Calculated properties

Compound; Space group; Method; Remark; Formation energy [eV atom⁻¹]
Cs₂Pd₂PtS₄; Fmmm; DFT (LDA); doubtful: it includes the strain energy of another functional's geometry; -0.87